First-principles data

hydroxylated (-111) face of monoclinic-phase ZrO2 bearing 4.5 bridging OH groups per square nanometer, surface O atom (bonded to H and Zr, and to Si of the adsorbate; 0.2 Å above the adsorbate-free surface's top heavy atom) beside intact adsorbed SiH2Cl2, surface coverage 0.75 nm⁻² / r2SCAN+rVV10 (remark: at best metastable, as a reacted form is lower; a bond of the surface opens) / O-H bond distance: 0.96 angstrom / O-Zr bond distance: 2.21 angstrom / surface–adsorbate O–Si bond length: 1.79 angstrom
OH-terminated α-quartz SiO2(0001) with 9.7 OH nm⁻² as geminal silanols, surface O atom (bonded to H and Si, and to Al of the adsorbate; donating an H bond to O; level with the adsorbate-free surface's top heavy atom) beside the adsorbed product of the step O-H* + AlMe3 → O-AlMe2* + CH4, surface coverage 0.70 nm⁻² / r2SCAN+rVV10 (remark: the product may have lower forms) / O-H bond distance: 0.99 angstrom / O-Si bond distance: 1.67 angstrom / surface–adsorbate O–Al bond length: 1.93 angstrom / hydrogen-bond distance from the donated H to the O acceptor: 1.81 angstrom